Simulation summary

| formula | space group | case | theory | result | expt. |
|---|---|---|---|---|---|
| Pb2MgS2Se | P3m1 | - | GGA-PBEsol | ρ 6.745 g/cm3; average nearest-neighbor distance 2.814 Å; cell length a 4.049 Å; unit-cell parameter c 10.09 Å; mean Mg-site bond distance (CN = 6) 2.730 Å | - |
| SiSn | P63/mmc | - | GGA-PBE | ρ 5.329 g/cm3; average nearest-neighbor distance 2.849 Å; cell length a 3.852 Å; unit-cell parameter c 7.119 Å; shortest interatomic distance involving Sn 2.849 Å | - |
| LaPbPI2 | P-6m2 | - | r2SCAN+rVV10 | ρ 4.567 g/cm3; average nearest-neighbor distance 3.100 Å; cell length a 4.701 Å; unit-cell parameter c 11.99 Å; mean La-site bond distance (CN = 3) 2.714 Å | - |
| Zn3PbO4 | R3m | - | rev-vdW-DF2 | ρ 7.118 g/cm3; average nearest-neighbor distance 2.044 Å; cell length a 3.335 Å; unit-cell parameter c 33.94 Å; average distance from the Zn site to its first coordination shell 2.011 Å | - |
| orthorhombic KNbO3 | - | starting from the Pm structure | GGA-PBEsol | ρ 4.665 g/cm3; cell length a 3.949 Å; unit cell dimension b 5.684 Å; unit-cell parameter c 5.710 Å | density 4.59 g/cm³ (298 K), a = 4.007 Å (perovskite, on the paper's own axes) |
| ordered Ga0.5Al0.5Sb | Cm | - | GGA-PBE | ρ 4.699 g/cm3; average nearest-neighbor distance 2.689 Å; cell length a 22.76 Å; unit cell dimension b 4.390 Å; unit-cell parameter c 7.220 Å; interaxial angle β in the conventional cell 90.01 degrees | - |
| CdI2 | R-3m | - | PBE+D3(BJ) | ρ 5.702 g/cm3; average nearest-neighbor distance 2.997 Å; cell length a 4.241 Å; unit-cell parameter c 20.54 Å; mean I-site bond distance (CN = 3) 2.997 Å | CdI2 (α (C6), P-3m1): density 5.67 g/cm³ |
| In2AlBP4 | Cm | - | r²SCAN | ρ 3.967 g/cm3; average nearest-neighbor distance 2.232 Å; cell length a 14.18 Å; unit cell dimension b 3.819 Å; unit-cell parameter c 6.742 Å; interaxial angle β in the conventional cell 116.2 degrees | - |